crystal & symmetry & system & theory & remark & result & expt. \\
\hline
HfZrPt2AlBi & I-4, tetragonal & - & PBEsol & - & volume 21 A^3/atom & - \\
WSn$_{3}$S$_{3}$Se$_{5}$ & #6 & - & rev-vdW-DF2 & - & enthalpy of formation -0.4 eV per atom & - \\
LaInMgTeSe$_{2}$ & #6 & - & PBEsol & - & hole effective mass (harmonic mean over directions) 0.649 m_e & - \\
Ti$_{2}$GaN & #166 & - & MACE-MPA-0 (machine-learned potential) & - & compression modulus 146 GPa & Ti2GaN (P63/mmc): bulk modulus = 189 GPa (anvil cell compression) \\
Mo3Sb & Pm-3n & - & LDA & - & density of states within about 0.2 eV of the Fermi energy 0.724 states/eV per atom & - \\
AlLiMg2Se4 & I-42m & - & PBEsol & - & volume 25 A^3/atom & - \\
lead iron tantalate & #123 & - & r2SCAN & not the ground state & total magnetic moment per atom 0.5 μB per atom & - \\
tetragonal CHN & #107 & external pressure of 0.5 GPa & HISS & - & calculated minimum direct energy gap 9.479 eV & - \\
HfSn$_{3}$O$_{8}$ & #3 & - & r2SCAN & - & electron effective mass m* 0.30 m_e & - \\
NaLiCuF$_{6}$ & #149 & - & HSE06 & - & total magnetic moment per atom 0.1 μB per atom & - \\
RuAg3F7 & Cm & - & SevenNet-l3i5 (machine-learned potential) & - & volume 16 A^3/atom & - \\
Nb$_{6}$C$_{5}$N & #162 & biaxially strained by -1% in the (0001) plane & r2SCAN & - & density of states within about 0.4 eV of the Fermi energy 0.412 states/eV per atom; strain energy 4.924 meV/atom; ⟨σ$_{∥}$⟩ (tension positive) -6.519 GPa & - \\